Computed values

HSE06 + spin-orbit coupling gives AlAs0.375P0.625/GaAs0.375P0.625 on GaAs(001) a conduction band offset (GaAs0.375P0.625 relative to AlAs0.375P0.625) of 0.396 eV, a valence band offset (AlAs0.375P0.625 relative to GaAs0.375P0.625) of -0.610 eV, a calculated band gap Eg of AlAs0.375P0.625 of 1.90 eV and a calculated band gap Eg of GaAs0.375P0.625 of 1.68 eV.

r²SCAN+rVV10 with HSE06 band edges gives 1L-MoSe2 on a PtTe electrode (remark: this method failed a lab check: a barrier's change between two contacts, against spectra) an n-type barrier height of 1.01 eV and a p-type barrier height of 0.791 eV.

r²SCAN+rVV10 gives NdSe(100) with a ScS(100) overlayer an interface separation energy of 0.733 J m⁻², a shortest film–substrate distance of 2.94 Å and a work function difference (ScS minus NdSe) of 0.0525 eV.

r2SCAN meta-GGA predicts that a Hf3Rh gate electrode on a-SiO2 (remark: a learned potential made the glass) has an EWF of 3.70 eV, a metal work function after separation from the dielectric of 3.43 eV and a work of separation with slabs frozen at the interface geometry of 2.91 J m⁻².

r²SCAN+rVV10 predicts that InSe(0001) (P63/mmc) with an IrGe(101) overlayer (remark: this method failed a lab check: work of separation) has an interface separation energy of 0.384 J m⁻².

r²SCAN+rVV10 with HSE06 band edges gives 1L-ZrSe2/1L-PtSe2 a conduction band offset (ZrSe2 relative to PtSe2) of -0.755 eV.

r²SCAN+rVV10 predicts that CuFeO2(01-12) with an In(101) overlayer (remark: this method failed a lab check: work of separation) has an interface separation energy of 0.884 J m⁻².

r²SCAN+rVV10 gives CaCO3(10-11) with a ZnO(11-20) overlayer an interface separation energy of 0.792 J m⁻², a shortest film–substrate distance of 1.99 Å and an interface dipole potential step ΔV of 0.717 eV.

r2SCAN meta-GGA predicts that the (102) surface of ThNiAs2 [P4/nmm, no. 129] has an E_surf of 1.05 J m⁻².

r2SCAN meta-GGA predicts that alpha-BiNbO4 has a smallest commensurate supercell area on GaN(0001) with strain ≤ 2% of 114 Å² and a misfit strain for the best simple lattice match to GaN(0001) of 11.5 %.

r²SCAN+rVV10 with HSE06 band edges predicts that 1L-PtSe2 on a RuO2(110) electrode (remark: this method failed a lab check: a barrier's change between two contacts, against spectra) has an n-type barrier height of 1.17 eV and a p-type barrier height of 0.575 eV.

r²SCAN+rVV10 with HSE06 band edges gives 1L-LaOBr/1L-BiOI a conduction band offset (LaOBr relative to BiOI) of 2.42 eV.

r²SCAN+rVV10 with HSE06 band edges predicts that AgScSe2(10-12) with a Ru7B3(10-10) overlayer (remark: this method failed a lab check: a barrier's change between two metals on one substrate) has an n-type barrier height of 0.650 eV and a p-type barrier height of 0.700 eV.

r²SCAN+rVV10 with HSE06 band edges gives Pnma LaLuO3(100) on F-43m InP(110) a valence band offset (LaLuO3 relative to InP) of -2.15 eV and a conduction band offset (LaLuO3 relative to InP) of 3.03 eV.

r²SCAN+rVV10 predicts that NiGe(001) with a Pm(0001) overlayer has an interface separation energy of 3.04 J m⁻², a shortest film–substrate distance of 2.63 Å and a work function difference (Pm minus NiGe) of -1.27 eV.

r²SCAN+rVV10 with HSE06 band edges predicts that 1L-CH/1L-HfSe2 (remark: unreliable, as it has next to no gap; this method failed a lab check: barrier for holes) has a valence band offset (HfSe2 relative to CH) of -0.366 eV.